DFT results

Crystal  Theory  Shortest bond from adsorbate C to surface Ir [Å]  Longest C-C bond length within the adsorbate [Å]
MeCp adsorbed on Ir(211)  rev-vdW-DF2  2.15  1.50